Computed values

formula, symmetry, system, functional, adsorption energy of H by RPBE [eV]
Na5 P12 Ru19, "P-62m, #189", (10-10) facet, RPBE, -0.588